First-principles data

compound, symmetry, case, theory, result
HfCo4Ge6, #121, "(100) facet, 9.2 Å slab", DFT (r2SCAN), surface formation energy 1.74 J/m²
Pb2CGe, #160, -, PET-OMat-S (machine-learned potential), ΔEf 0.98 eV per atom
ZnAl, #123, "substitutional Cu impurity at the Zn site (Cu_Zn), substitution level 1/16", r²SCAN+SOC, DOS near EF (about ±0.4 eV) 0.294 states/eV per atom
Mg3Ir2CuIn3, #189, "(10-10) facet, 6.6 Å slab", TM, vacuum work function 4.07 eV
Pt2Se3Te, #10, -, rVV10, volume 23.0 Å³ per atom
La4Ga2Al, R-3m, -, r²SCAN+D3(BJ), DOS near EF (about ±0.2 eV) 0.973 states/eV per atom
Hf2IrSi2, #127, "(100) facet, 12.4 Å slab", r²SCAN+SOC, DOS near EF (about ±0.2 eV) 0.317 states/eV per atom
OsBiSe, #14, "(010) facet, 6.4 Å slab", DFT (r2SCAN), nearest-neighbor distance averaged over all atoms 2.514 Å; distance between the top and bottom atomic planes of the slab 5.193 Å; shortest nearest-neighbor distance 2.380 Å
WAl4, #8, "substitutional In impurity at the W site (In_W) (11-fold site), substitution level 1/9", AM05, DOS near EF (about ±0.4 eV) 0.273 states/eV per atom
Hf2Ti2SnS10, -, "substitutional Cl impurity at the S site (Cl_S) (next to 1 Sn and 2 Ti) in a sheet, substitution level 1/30", r²SCAN+rVV10, vacuum work function 5.63 eV
MgAgGaSe3, #8, "substitutional I impurity at the Se site (I_Se) (next to 1 Ag, 2 Ga and 1 Mg), 16.7% I-doped", hybrid DFT (HSE06), calculated largest energy gap near the Fermi level 1.071 eV; calculated gap between the highest occupied and lowest unoccupied levels 0.000 eV
YRu2Ge2, #139, "substitutional Si impurity at the Ge site (Si_Ge), substitution level 1/10", DFT (r2SCAN), substitutional energy -0.69 eV